Calculated properties

HCOOH(ads) → COOH(ads) + H(ads) on acetylacetonate-covered Mo(321) (1.8 ligands/nm²) (1.67 nm² cell, acac: acetylacetonate) was studied in RPBE//rev-vdW-DF2 (remark: the layer has a lower arrangement that the search missed; any barrier to entering the layer is left out), where its TS energy vs. gas-phase reactant equals -0.48 eV.